Computed values

* monoclinic CoTi$_2$O$_2$(PO$_4$)$_2$ in #14: r2SCAN+U (remark: the magnetic order is undecided) largest site-resolved magnetic moment 2.62 Bohr magnetons, J$_s$ 0.20 T, ferromagnetic stabilization energy relative to the lowest competing magnetic order 0.0 meV per magnetic atom
* orthorhombic MoNF in #51: DFT (r2SCAN) net magnetization 0.00 μ_B/atom